Cu₂ZrTe₃(001) (C2/m) (14.3 Å film) was studied in r2SCAN meta-GGA, where its surface energy γ equals 0.34 J/m^2. The (101) surface of CoNi4Cu (P4/mmm) (4.8 Å film) was studied in r2SCAN meta-GGA, where its surface energy γ equals 2.36 J/m^2. Cs₂KRhCl₆(110) (Fm3̄m) (7.4 Å film) was studied in DFT-LDA (remark: doubtful: it includes the strain energy of another functional's geometry), where its surface energy γ equals 0.23 J/m^2. Within HISS+SOC, SrRuNiSi₂(100) (I4̄m2) (6.0 Å film) (remark: doubtful: it includes the strain energy of another functional's geometry) is found to have a surface energy γ of 1.59 J/m^2. Mg₂HfPt₃(101̄0) (P3̄m1) (3.9 Å film) was studied in HSE06 hybrid DFT (remark: doubtful: it includes the strain energy of another functional's geometry), where its surface energy γ equals 1.57 J/m^2. MgCN₂(112̄0) (P6₃/mmc) (6.5 Å film) was studied in WC (remark: doubtful: it includes the strain energy of another functional's geometry), where its surface energy γ equals 0.89 J/m^2. ordered Mg₀.₄Cd₀.₆S₀.₄Se₀.₆(010) (Cm) (8.4 Å film) was studied in MS-B86bl (remark: doubtful: it includes the strain energy of another functional's geometry), where its surface energy γ equals 0.32 J/m^2. Within SCAN+rVV10, In₂GaP₂Sb(100) (I4̄m2) (8.4 Å film) (remark: doubtful: it includes the strain energy of another functional's geometry) is found to have a surface energy γ of 0.65 J/m^2. PdAu₄In(100) (C2/m) (17.4 Å film) was studied in r2SCAN+SOC (remark: doubtful: it includes the strain energy of another functional's geometry), where its surface energy γ equals 1.07 J/m^2. Within MACE-MPA-0 (machine-learned potential), the (110) surface of W (Pm-3n) (8.0 Å film) is found to have a surface energy γ of 3.44 J/m^2. In the lab, W (Im-3m) shows a mean surface energy of 3 J/m². Within EAM (force field), Ti₄AgAl₅(110) (P4/mmm) (4.0 Å film) is found to have a surface energy γ of 1.14 J/m^2. The (11-20) surface of Sc2PAs (P63/mmc) (5.6 Å film) was studied in DFT (PBEsol), where its surface energy γ equals 1.59 J/m^2. Within r2SCAN+rVV10, the (100) surface of Ti2RuCoSi2 (Pmn21) (7.6 Å film) is found to have a surface energy γ of 2.90 J/m^2. The (110) surface of Rb2HgO2 (I4/mmm) (11.6 Å film) was studied in r2SCAN meta-GGA, where its surface energy γ equals 0.19 J/m^2. TiCoNi₄Al₄(010) (Cm) (4.1 Å film) was studied in HSE06 hybrid DFT (remark: doubtful: it includes the strain energy of another functional's geometry), where its surface energy γ equals 1.88 J/m^2. Within r2SCAN+D3(BJ), SrIrZn₂(101̄0) (P6₃/mmc) (7.4 Å film) (remark: doubtful: it includes the strain energy of another functional's geometry) is found to have a surface energy γ of 1.26 J/m^2. AuCu₄(110) (I4/m) (8.3 Å film) was studied in PET-OMat-S (machine-learned potential), where its surface energy γ equals 1.53 J/m^2. As measured, Cu0.8Au0.2 (alloy) has a mean surface energy of 1.16 J/m² (1123 K). The (010) surface of Sc2CuGa2 (C2/m) (8.2 Å film) was studied in HISS (remark: doubtful: it includes the strain energy of another functional's geometry), where its surface energy γ equals 1.71 J/m^2. FeCo₅(010) (Cmmm) (15.8 Å film) was studied in MEAM (force field), where its surface energy γ equals 2.35 J/m^2. Sc₂As(101̄0) (P6̄2m) (6.3 Å film) was studied in HSEsol (remark: doubtful: it includes the strain energy of another functional's geometry), where its surface energy γ equals 1.22 J/m^2. The (100) surface of HfFe4Ge2 (P42/mnm) (3.5 Å film) was studied in SevenNet-l3i5 (machine-learned potential), where its surface energy γ equals 1.57 J/m^2. Within r2SCAN meta-GGA, Mg₅LaAg₄(101) (P4/mmm) (9.7 Å film) is found to have a surface energy γ of 0.99 J/m^2. Within r2SCAN+D3(BJ)-ATM, CsCl-type CaPd(110) (9.8 Å film) is found to have a surface energy γ of 0.94 J/m^2. The (100) surface of Sr2MgZnBi4 (I-4m2) (9.1 Å film) was studied in r2SCAN meta-GGA, where its surface energy γ equals 0.51 J/m^2.